Simulation summary

Task: estimate the DFT-LDA result for an isolated sheet of VTe2 (uniaxial strain of +1.5% in the sheet plane, transverse to the shortest primitive vector).
Answer: work function 4.94 eV

Q: What does DFT-LDA give for a sheet of TiSeTe (+2% uniaxial strain along a shortest lattice vector, other dimensions held) (remark: doubtful)?
A: The work function is 5.20 eV.

Q: What does DFT (PBE) give for an isolated sheet of V3GeSe8 (biaxially strained in plane by +4.8%)?
A: The work function is 5.52 eV.

Task: estimate the DFT (PBEsol) result for an isolated sheet of TiSiTe (at the lattice parameters of ZrSiTe).
Answer: work function 4.86 eV

Q: What does RPBE give for an isolated sheet of SnNbTe4?
A: The work function is 4.99 eV.

Task: estimate the DFT (PBEsol) result for a sheet of TaSeS (remark: doubtful).
Answer: work function 5.63 eV

Task: estimate the DFT (PBE) result for an isolated sheet of PbGeS2Se2.
Answer: work function 5.87 eV

Task: estimate the DFT-LDA result for an isolated sheet of Sn2Ti2S7Se (uniaxial strain ε_xx = +0.8%, x ∥ shortest lattice vector) (remark: doubtful).
Answer: work function 6.24 eV

Q: What does PW91 give for an isolated sheet of SnTaSe4?
A: The work function is 5.24 eV.

Q: What does MS2 give for an isolated sheet of TaBiSe4?
A: The work function is 5.62 eV.

Q: What does DFT (PBE) give for an isolated sheet of VHfSe2Te2 (uniaxial strain ε_xx = -1%, x ∥ shortest lattice vector) (remark: doubtful)?
A: The work function is 5.15 eV.

Q: What does DFT (PBE) give for a sheet of VCrCl6?
A: The work function is 5.81 eV.

Task: estimate the HSE06+D3(BJ)-ATM result for an isolated sheet of Sb2TaNbS8 (biaxially strained in plane by -0.5%).
Answer: work function 5.60 eV

Task: estimate the DFT (PBEsol) result for a sheet of HfSnSeS3.
Answer: work function 6.18 eV

Task: estimate the DFT (PBE) result for an isolated sheet of SMoO6 (remark: doubtful).
Answer: work function 7.97 eV

Q: What does PBE+SOC give for an isolated sheet of Ta2CS2?
A: The work function is 5.36 eV.

Task: estimate the HSEsol result for an isolated sheet of Pt3Ge5S3Se5 (remark: doubtful: this k-mesh is coarse for a metal).
Answer: work function 4.37 eV

Q: What does DFT (PBE) give for an isolated sheet of WNbS2Se2 (biaxially strained in plane by +4.5%) (remark: doubtful)?
A: The work function is 5.85 eV.

Q: What does DFT (PBE) give for an isolated sheet of Ga2Li2S3Te (remark: doubtful)?
A: The work function is 5.66 eV.

Task: estimate the WC result for a sheet of CoNiO4 (-1% uniaxial strain along a shortest lattice vector).
Answer: work function 7.79 eV

Q: What does r2SCAN+rVV10 give for an isolated sheet of VZrS4?
A: The work function is 6.22 eV.

Task: estimate the DFT-LDA result for an isolated sheet of MnPTe3 (biaxially strained in plane by +3%).
Answer: work function 4.74 eV

Q: What does DFT-LDA give for an isolated sheet of TaS2 (biaxially strained in plane by +1.6%)?
A: The work function is 6.13 eV.

Q: What does optB88-vdW give for an isolated sheet of MoTiSe3Te (remark: doubtful)?
A: The work function is 5.83 eV.

Task: estimate the optB88-vdW result for an isolated sheet of Re2TaS5Se (remark: doubtful).
Answer: work function 4.64 eV

Task: estimate the DFT-LDA result for an isolated sheet of SnMoS4.
Answer: work function 5.90 eV

Task: estimate the rev-vdW-DF2 result for an isolated sheet of ReWS3Se (uniaxial strain of +1.5% in the sheet plane, transverse to the shortest primitive vector) (remark: doubtful).
Answer: work function 4.64 eV

Task: estimate the r2SCAN meta-GGA result for an isolated sheet of PtHfS2Te2 (uniaxial strain of +1% in the sheet plane, transverse to the shortest primitive vector) (remark: doubtful).
Answer: work function 4.52 eV

Task: estimate the DFT-LDA result for an isolated sheet of NbTaPdSe6 (biaxially strained in plane by +1.2%).
Answer: work function 5.47 eV

Task: estimate the DFT-LDA result for an isolated sheet of TaSnTiSe6 (remark: doubtful).
Answer: work function 5.57 eV

Task: estimate the HSE06 hybrid DFT result for a sheet of TiSSe (remark: doubtful: this k-mesh is coarse for a metal).
Answer: work function 5.29 eV

Q: What does DFT (PBE) give for a sheet of HfSnSe2Te2 (remark: doubtful)?
A: The work function is 5.15 eV.